With HSE, we obtain for tetragonal Zr₂Rh₂SbAs (space group P4̄m2) a density of 8.318 g/cm3, an average nearest-neighbor distance ⟨dNN⟩ of 2.659 Å, an average distance d_avg from Sb to the 4 nearest atoms of 2.689 Å and an average distance d_avg from As to the 4 nearest atoms of 2.644 Å. Calculations on tetragonal Ga₄Si₂SeS (space group I4̄) with HSE yield a density of 4.122 g/cm3, an average nearest-neighbor distance ⟨dNN⟩ of 2.413 Å, an a-axis length of 5.618 Å, a lattice parameter c of 11.38 Å, an average distance d_avg from S to the 4 nearest atoms of 2.463 Å and an average distance d_avg from Se to the 4 nearest atoms of 2.546 Å. Calculations on orthorhombic Ta₂TiMo₅ (space group Fmmm) with r²SCAN yield a density of 11.45 g/cm3, an average nearest-neighbor distance ⟨dNN⟩ of 2.744 Å and an average distance d_avg from Ti to the 8 nearest atoms of 2.741 Å. Calculations on ScTiHf2Pd12 (space group I4/mmm) with r²SCAN yield a density of 11.57 g/cm3, an average nearest-neighbor distance ⟨dNN⟩ of 2.781 Å, an a-axis length of 5.598 Å, a lattice parameter c of 15.82 Å, an average distance d_avg from Sc to the 12 nearest atoms of 2.803 Å and an average distance d_avg from Ti to the 12 nearest atoms of 2.783 Å.